Calculated properties

| crystal | symmetry | theory | remark | result | measured |
|---|---|---|---|---|---|
| scandium zirconate | R-3 | rigid-ion Morse (force field) | - | shear modulus (VRH average) 111.0 GPa; E_VRH 286.7 GPa; elastic stiffness coefficient c11 387.5 GPa; elastic stiffness coefficient c12 170.4 GPa; elastic stiffness coefficient c13 172.2 GPa; elastic stiffness coefficient c33 284.3 GPa | - |
| Cd5HgS3Se3 | Pm | Stillinger-Weber (force field) | - | shear modulus (VRH average) 33.09 GPa; E_VRH 83.39 GPa; maximum zone-centre vibrational frequency of the computational cell 363.2 cm⁻¹; Hill-averaged Poisson ratio 0.260; isotropic aggregate VP 4.205 km/s; polycrystalline shear wave velocity 2.395 km/s | - |
| Sb4S3Te3 | Cm | MACE-MPA-0+D3(BJ) (machine-learned potential) | - | shear modulus (VRH average) 16.62 GPa; E_VRH 44.29 GPa; Hill-averaged Poisson ratio 0.332 | - |
| BiSi2NbO8 | I-4m2 | SevenNet-0 (machine-learned potential) | - | shear modulus (VRH average) 53.72 GPa; E_VRH 146.8 GPa; elastic stiffness coefficient c11 305.2 GPa; elastic stiffness coefficient c12 72.12 GPa; elastic stiffness coefficient c13 139.1 GPa; elastic stiffness coefficient c33 370.6 GPa | - |
| PtPdGe2 | Pmc21 | PET-OMAD-S (machine-learned potential) | - | shear modulus (VRH average) 50.60 GPa; E_VRH 136.0 GPa; Hill-averaged Poisson ratio 0.344; isotropic aggregate VP 4.285 km/s; polycrystalline shear wave velocity 2.089 km/s; Debye temperature from elastic constants 277.3 K | - |
| ScCu2InO4 | P-3m1 | MACE-MPA-0 (machine-learned potential) | - | shear modulus (VRH average) 36.15 GPa; E_VRH 98.78 GPa; elastic stiffness coefficient c11 175.5 GPa; elastic stiffness coefficient c12 71.13 GPa; elastic stiffness coefficient c13 86.01 GPa; elastic stiffness coefficient c33 316.1 GPa | - |
| Ta3NbC4 | Pm-3m | PET-MAD-S 1.6 (machine-learned potential) | - | shear modulus (VRH average) 138.1 GPa; E_VRH 350.3 GPa; maximum zone-centre vibrational frequency of the computational cell 526.6 cm⁻¹; energy relative to the composition-weighted average of TaC and NbC in their Fm-3m forms -6.485 meV per atom | - |
| cubic SrZrO3 | Pm-3m | GGA-PBE | - | shear modulus (VRH average) 91.03 GPa; E_VRH 228.1 GPa; elastic stiffness coefficient c11 313.9 GPa; elastic stiffness coefficient c12 73.56 GPa; elastic stiffness coefficient c44 75.51 GPa; Hill-averaged Poisson ratio 0.253 | SrZrO3 (Pnma): Poisson's ratio = 0.25; SrZrO3 (perovskite, Pnma): Young's modulus = 170 GPa |
| Mg8SnSi2Ge | I4/mmm | MACE-MPA-0 (machine-learned potential) | - | shear modulus (VRH average) 29.64 GPa; E_VRH 74.47 GPa; maximum zone-centre vibrational frequency of the computational cell 264.1 cm⁻¹; energy relative to the composition-weighted average of Mg4SiGe and Mg4SnSi in their P4/mmm forms 3.761 meV per atom; Hill-averaged Poisson ratio 0.256; isotropic aggregate VP 5.780 km/s | - |
| ScNbSi4 | Amm2 | SevenNet-l3i5 (machine-learned potential) | - | shear modulus (VRH average) 60.93 GPa; E_VRH 159.0 GPa | - |
| SiGe3S4Se4 | P1 | PET-OMAD-S+D3(BJ) (machine-learned potential) | - | shear modulus (VRH average) 17.79 GPa; E_VRH 43.50 GPa; maximum zone-centre vibrational frequency of the computational cell 519.2 cm⁻¹; energy relative to the composition-weighted average of GeSSe and SiSSe in their Pc forms -7.964 meV per atom; Hill-averaged Poisson ratio 0.222; isotropic aggregate VP 3.434 km/s | - |
| CoPdNi | I4mm | EAM (force field) | - | shear modulus (VRH average) 55.86 GPa; E_VRH 150.5 GPa; elastic stiffness coefficient c11 256.7 GPa; elastic stiffness coefficient c12 95.52 GPa; elastic stiffness coefficient c13 145.9 GPa; elastic stiffness coefficient c33 191.0 GPa | - |
| Cd5SSe2Te2 | R3m | GGA-PBE | doubtful | shear modulus (VRH average) 13.47 GPa; E_VRH 36.40 GPa; elastic stiffness coefficient c11 61.57 GPa; elastic stiffness coefficient c12 32.57 GPa; elastic stiffness coefficient c13 27.42 GPa; elastic stiffness coefficient c33 69.11 GPa | - |
| In5GaAs3Sb3 | Pm | PET-MAD-S 1.6 (machine-learned potential) | - | shear modulus (VRH average) 23.56 GPa; E_VRH 61.00 GPa | - |
| In6Sb2AsP3 | P31m | GGA-PBE | - | shear modulus (VRH average) 23.82 GPa; E_VRH 61.22 GPa; maximum zone-centre vibrational frequency of the computational cell 286.1 cm⁻¹; energy relative to the composition-weighted average of In2AsP and In2SbP in their P3m1 forms -0.362 meV per atom; Hill-averaged Poisson ratio 0.285; empirical Vickers hardness estimate 3.597 GPa | - |
| Sn3SiS8 | C2/m | MACE-MPA-0+D3(BJ) (machine-learned potential) | - | shear modulus (VRH average) 24.56 GPa; E_VRH 62.03 GPa; Hill-averaged Poisson ratio 0.263 | - |
| SnHf2SiO8 | Pmmm | r²SCAN | - | shear modulus (VRH average) 108.8 GPa; E_VRH 283.7 GPa; Hill-averaged Poisson ratio 0.303; isotropic aggregate VP 7.049 km/s; polycrystalline shear wave velocity 3.746 km/s; Debye temperature from elastic constants 555.8 K | - |
| InGaSb2 | Cm | PET-OMat-S (machine-learned potential) | - | shear modulus (VRH average) 22.15 GPa; E_VRH 57.01 GPa | - |
| Ta2VC3 | P-3m1 | PET-OMat-S (machine-learned potential) | - | shear modulus (VRH average) 188.2 GPa; E_VRH 466.2 GPa; elastic stiffness coefficient c11 536.7 GPa; elastic stiffness coefficient c12 174.9 GPa; elastic stiffness coefficient c13 187.0 GPa; elastic stiffness coefficient c33 508.8 GPa | - |
| zirconium(IV) carbide | P63/mmc | MACE-MPA-0 (machine-learned potential) | - | shear modulus (VRH average) 141.5 GPa; E_VRH 351.9 GPa; elastic stiffness coefficient c11 444.9 GPa; elastic stiffness coefficient c12 143.5 GPa; elastic stiffness coefficient c13 122.1 GPa; elastic stiffness coefficient c33 397.7 GPa | ZrC (NaCl type, Fm-3m): shear modulus = 165 GPa; ZrC (cubic, Fm-3m): Young's modulus = 407 GPa (293 K, polycrystal average from single-crystal data) |
| CdZnCl4 | C2/m | PET-OMAD-S+D3(BJ) (machine-learned potential) | - | shear modulus (VRH average) 13.78 GPa; E_VRH 35.54 GPa | - |
| TlInP2 | R3m | GGA-PBE | doubtful | shear modulus (VRH average) 26.88 GPa; E_VRH 68.87 GPa; elastic stiffness coefficient c11 94.32 GPa; elastic stiffness coefficient c12 35.83 GPa; elastic stiffness coefficient c13 27.43 GPa; elastic stiffness coefficient c33 102.0 GPa | - |
| CdI2-type magnesium diiodide | P-3m1 | rev-vdW-DF2 | - | shear modulus (VRH average) 10.43 GPa; E_VRH 26.20 GPa; elastic stiffness coefficient c11 47.69 GPa; elastic stiffness coefficient c12 13.79 GPa; elastic stiffness coefficient c13 6.91 GPa; elastic stiffness coefficient c33 22.89 GPa | - |
| Sc2AlGaO6 | R3 | MACE-MPA-0 (machine-learned potential) | - | shear modulus (VRH average) 87.39 GPa; E_VRH 224.7 GPa; maximum zone-centre vibrational frequency of the computational cell 654.9 cm⁻¹; energy relative to the composition-weighted average of ScAlO3 and ScGaO3 in their R3c forms 4.036 meV per atom; Hill-averaged Poisson ratio 0.286; isotropic aggregate VP 8.075 km/s | - |